Formula & Space group & System & Theory & Remark & Result \\
\hline
Ta₂Ag₂Se₅S & Cm, No. 8 & -1% uniaxial strain along [010] & DFT (PBEsol) & - & volume 20.1 Å³/atom \\
Co3Zn2Ga & P-3m1 & - & PET-OMat-S (machine-learned potential) & - & volume 11.9 Å³/atom \\
SnNiRe & F-43m, No. 216 & - & DFT (r2SCAN) & - & lattice parameter a 5.904 Å; density 11.73 g/cc; average nearest-neighbour interatomic distance 2.557 Å \\
Sn₂Pb₄S₃Se₃ & Cm, No. 8 & -1% biaxial strain in the (100) plane & r2SCANh+SOC & - & calculated energy gap 0.42 eV \\
BiInHf₄ & Cmmm, No. 65 & - & DFT (r2SCAN) & - & formation enthalpy -0.17 eV/atom \\
Pd₈Mn & I4/mmm, No. 139 & - & PET-OMat-S (machine-learned potential) & - & formation enthalpy -0.13 eV/atom \\
molybdenum diphosphide & C2/m, No. 12 & - & DFT (PBEsol) & - & formation enthalpy -0.62 eV/atom \\
KNbO3 & P4mm & +2% biaxial strain in the (110) plane & DFT (r2SCAN) & doubtful & mh* (harmonic average over directions) 1.523 m0 \\
W₂TaZrC₄ & C2/m, No. 12 & at 4.5 GPa & DFT (r2SCAN) & - & lattice parameter a 10.38 Å; lattice parameter b 3.136 Å; c 5.493 Å; density 12.95 g/cc; average nearest-neighbour interatomic distance 2.172 Å; d_min(Ta–first shell) 2.193 Å \\
ZrScC4 & P6/mmm & - & DFT (PBEsol) & - & compression modulus 266 GPa \\
rutile ZnF2 & P42/mnm & - & SevenNet-0 (machine-learned potential) & - & minimum optical phonon frequency ω_min at the Γ point (imaginary modes negative) 65.62 1/cm \\
VCd3 & Pm-3m & -1% uniaxial strain along [110] & AM05 & not the ground state & volume 18.4 Å³/atom \\
C₁₂H₁₂Cl₄AuN₂ & P-1, No. 2 & at 2 GPa & rVV10 & - & volume 10.7 Å³/atom \\
ZnPdRuMg₂ & Imm2, No. 44 & - & SOGGA11 & - & volume 17.7 Å³/atom \\
CrMoV₂N₄ & P-6m2, No. 187 & - & DFT (r2SCAN) & - & lattice parameter a 2.768 Å; c 10.62 Å; density 7.208 g/cc; average nearest-neighbour interatomic distance 2.067 Å \\
Pd₅YSe & P4/mmm, No. 123 & on the lattice of YPd5Te & hybrid DFT (HSE06) & - & D(E) averaged from about 0.2 eV below to about 0.2 eV above EF 0.366 states/eV per atom \\
C₉H₅N & P-1, No. 2 & - & DFT (LDA) & - & calculated smallest valence-to-conduction band gap at the same k-point 2.893 eV \\
Lu₅Se₄P & I4/mmm, No. 139 & - & hybrid DFT (HSE06) & - & formation enthalpy -1.78 eV/atom \\
YGe₂TaO₈ & I-4m2, No. 119 & +4.5% uniaxial strain along [001] & DFT (PBEsol) & doubtful & mh* (harmonic average over directions) 0.900 m0 \\
Bi₄Mg₂CaSrCs₄ & Ama2, No. 40 & - & DFT (r2SCAN) & - & density 4.931 g/cc; average nearest-neighbour interatomic distance 3.383 Å; lattice parameter a 10.71 Å; lattice parameter b 10.77 Å; c 18.02 Å \\
Sr3SnTe4 & Pmm2 & +2% uniaxial strain along [001] & DFT (LDA) & - & calculated energy gap 1.00 eV \\
MnTiF6 & P-1 & - & DFT (PBEsol) & doubtful & mh* (harmonic average over directions) 1.572 m0 \\
CoRh₈ & I4/mmm, No. 139 & at 2 GPa & DFT (PBEsol) & - & lattice parameter a 7.949 Å; c 3.745 Å; density 12.38 g/cc; average nearest-neighbour interatomic distance 2.626 Å; d_min(Co–first shell) 2.632 Å; maximum first-shell Co–neighbour separation r_max 2.634 Å \\
RuPd₂CoGe₈ & C2, No. 5 & - & AM05 & - & D(E) averaged from about 0.4 eV below to about 0.4 eV above EF 0.359 states/eV per atom \\